Calculated properties

Crystal  Symmetry  System  Method  Remark  Result
VPd5Au2  I4/mmm  -  PBEsol+DMFT  -  largest lasting moment of a d shell in the paramagnet 1.271 μB; largest instantaneous moment of a d shell 2.210 μB; mass enhancement of the quasiparticles 1.831
Ga1 Rh1 Sr1  P4/nmm  (100)-oriented surface, t_film = 4.4 Å  PBEsol+DMFT  -  largest lasting moment of a d shell in the paramagnet 0.056 μB; largest instantaneous moment of a d shell 1.065 μB; mass enhancement of the quasiparticles 1.048
B1 C2 Ga3 Ni9  P-3m1  -  PBEsol+DMFT  -  largest lasting moment of a d shell in the paramagnet 0.049 μB; largest instantaneous moment of a d shell 1.039 μB; mass enhancement of the quasiparticles 1.234
F6 Mn1 Ti1  Fm-3m  (001)-oriented surface, t_film = 4.0 Å  PBEsol+DMFT  -  largest lasting moment of a d shell in the paramagnet 4.908 μB; largest instantaneous moment of a d shell 4.917 μB
Ru5Ir6Co  Immm  -  PBEsol+DMFT  -  largest lasting moment of a d shell in the paramagnet 0.491 μB; largest instantaneous moment of a d shell 1.598 μB; mass enhancement of the quasiparticles 1.230
Ge1 Ni1 Zr4  I422  -  PBEsol+DMFT  -  largest lasting moment of a d shell in the paramagnet 0.070 μB; largest instantaneous moment of a d shell 1.047 μB; mass enhancement of the quasiparticles 1.044
Pd1 Pt1 Sn4  P4/mmm  -  PBEsol+DMFT  -  largest lasting moment of a d shell in the paramagnet 0.023 μB; largest instantaneous moment of a d shell 0.711 μB; mass enhancement of the quasiparticles 1.004
NaFeO2  Pc  -  PBEsol+DMFT  -  largest lasting moment of a d shell in the paramagnet 4.651 μB; largest instantaneous moment of a d shell 4.683 μB
Al2 Ni1 Pd1  P2_1  -  PBEsol+DMFT  -  largest lasting moment of a d shell in the paramagnet 0.037 μB; largest instantaneous moment of a d shell 0.949 μB; mass enhancement of the quasiparticles 1.109
Zn2Mo3O8  P63mc  W substituting for Mo, 1 in 6  PBEsol+DMFT  doubtful: this method may have relaxed the cell to another structure than the given one  largest lasting moment of a d shell in the paramagnet 0.046 μB; largest instantaneous moment of a d shell 1.583 μB
ZrTiZnGa  I-4m2  -  PBEsol+DMFT  -  largest lasting moment of a d shell in the paramagnet 0.329 μB; largest instantaneous moment of a d shell 1.683 μB; mass enhancement of the quasiparticles 1.204
Ti6SnSb2  -  (10-10) film, about 12 Å thick (on the ordered crystal's own axes), with Hf for the outermost Ti  PBEsol+DMFT  -  largest lasting moment of a d shell in the paramagnet 0.417 μB; largest instantaneous moment of a d shell 1.706 μB; mass enhancement of the quasiparticles 1.238
Al1 Co1 Mn2  F-43m  point defect W_{Co}, on 1 of 8 sublattice sites  PBEsol+DMFT  -  largest lasting moment of a d shell in the paramagnet 3.243 μB; largest instantaneous moment of a d shell 3.477 μB
Ag2 Cu1 In1 S4  I-4  -  PBEsol+DMFT  -  largest lasting moment of a d shell in the paramagnet 0.033 μB; largest instantaneous moment of a d shell 0.472 μB
As2 Ni4 Sb1 Sr1  P4/mmm  point defect Ni_{As}^{×}, periodic cell with 32 atoms  PBEsol+DMFT  -  largest lasting moment of a d shell in the paramagnet 0.154 μB; largest instantaneous moment of a d shell 1.003 μB
Al2 Ru3 Si1  P2/m  -  PBEsol+DMFT  -  largest lasting moment of a d shell in the paramagnet 0.099 μB; largest instantaneous moment of a d shell 1.402 μB; mass enhancement of the quasiparticles 1.149